First-principles data

| Compound | Space group | System | lab value | Method | Remark | Result |
|---|---|---|---|---|---|---|
| Si3Ge2Sn | P3m1 | +2.4% biaxial strain in the (0001) plane | - | PET-OMat-S (machine-learned potential) | - | E(ε) − E(0) 11.96 meV/atom; avg. in-plane stress (+ = tension) 3.170 GPa |
| GaNbS$_4$ | - | two-dimensional structure | - | PBE | - | ⟨d$_{NN}$⟩ 2.473 Å; geometric thickness (center to center of the outermost atoms) 3.150 Å; a-axis length 3.457 Å; unit cell dimension b 5.755 Å; mean distance d$_{avg}$ of the 6 nearest atoms from the Ga site 2.535 Å |
| NiAuMg$_2$ | P4/mmm, tetragonal | +1% biaxial strain in the (110) plane | - | revPBE | - | N(E) within ~0.2 eV of E$_F$ 0.465 states/eV per atom; ⟨v$_F$⟩ 6.605 10⁵ m/s |
| Li$_3$Fe$_3$NbO$_8$ | R$\bar{3}$m, rhombohedral | -1.5% uniaxial strain along [0001] | - | PBE | - | max. atomic spin moment m$_s$ 3.866 μ_B; E(ε) − E(0) 1.129 meV/atom; uniaxial stress (tension positive) -1.936 GPa |
| Ru$_4$Mn$_3$ | R3, rhombohedral | at 10 GPa | - | PBE | - | a-axis length 6.880 Å; lattice parameter c 6.344 Å; crystal density 10.90 g/cm³; ⟨d$_{NN}$⟩ 2.543 Å; mean distance d$_{avg}$ of the 12 nearest atoms from the Mn site 2.590 Å |
| PdAu | R$\bar{3}$m, rhombohedral | +0.5% biaxial strain in the (0001) plane | - | EAM (force field) | - | average volume per atom 15.9 Å³/atom |
| CuGeAlAs$_2$ | Pmmm, orthorhombic | - | - | PBE | doubtful | density of states at the Fermi energy 0.431 states/eV per atom |
| MnZn | Pm$\bar{3}$m, cubic | - | Mn0.50Zn0.50 (alloy, β1, CsCl type, Pm-3m): ordered moment 3.4 μB (for Mn, canted, total Mn moment, neutron diffraction) | PBEsol | - | max. atomic spin moment m$_s$ 2.798 μ_B |
| ordered W$_{0.5}$Mo$_{0.5}$S$_2$ | - | two-dimensional structure | - | MACE-MPA-0 (machine-learned potential) | - | frequency of the lowest Γ-point optical mode (negative values denote imaginary frequencies) 128.1 1/cm |
| lithium zinc antimonide (LiZnSb) | P4/nmm, tetragonal | - | - | PBE | - | average volume per atom 21.0 Å³/atom |
| In2SeS | Cm | Cm order with 39% unlike pairs | - | PBE+D3(BJ) | - | average volume per atom 27.8 Å³/atom |
| ordered Sc$_{0.25}$In$_{0.75}$N | P3m1, trigonal | +1.6% biaxial strain in the (0001) plane | - | HSE06 | - | calculated VBM–CBM gap 1.56 eV |
| indium monosulfide (InS) | - | two-dimensional structure | - | PBE+D4 | doubtful | directionally averaged hole effective mass (harmonic mean) 3.773 m_e |
| ordered Si$_{0.5}$Sn$_{0.5}$ | Cm, monoclinic | - | - | PBEsol | - | average volume per atom 26.6 Å³/atom |
| ordered In$_{0.5}$Ga$_{0.5}$Sb | P3m1, trigonal | - | - | LDA | - | average volume per atom 30.8 Å³/atom |
| CdMgSTe | R3m, rhombohedral | +3% biaxial strain in the (10-10) plane, other dimensions held | - | PBE | - | frequency of the lowest Γ-point optical mode (negative values denote imaginary frequencies) 58.55 1/cm |